First-principles data

crystal; space group; system; theory; result; expt.
NbPSe; Immm; (100) surface, t_film = 6.9 Å; DFT-PBEsol; density of states within about 0.2 eV of the Fermi level 0.607 states/eV per atom; -
rocksalt barium selenide; -; (001) surface, t_film = 13.1 Å; DFT-PBEsol; electron affinity 2.50 eV; BaSe (cubic, Fm-3m): electron affinity 0.95 eV (298 K)
GeSi5N8; I-4; -; MS2; "calculated widest gap near the Fermi level 4.097 eV; calculated gap between filled and empty levels 4.097 eV"; -
ordered Ge1.5Si1.5C; P3m1; -; DFT-PBE; density of states within about 0.2 eV of the Fermi level 0.276 states/eV per atom; -
CdZn2Te3; P3m1; (11-20) surface, t_film = 6.7 Å; HSE06@PBE; calculated band gap 2.35 eV; -
Ge2SbAuTe5; P3m1; Br_{Te} (next to 6 Ge), 1 out of 20; DFT-PBE; "lattice constant a 4.241 Å; lattice constant c 16.89 Å; mean distance from the doped site to its 6 nearest neighbours 3.109 Å; change in volume per atom 3.945 %"; -
Ga5NP3As; Imm2; (100) surface, t_film = 7.5 Å; r2SCAN0; calculated smallest direct gap 2.147 eV; -
ordered Ga0.5Al0.5P; R3m; neutral Al_{Ga}, supercell size: 28 atoms, reference: pure elements; SevenNet-0 (machine-learned potential); formation energy -0.46 eV; -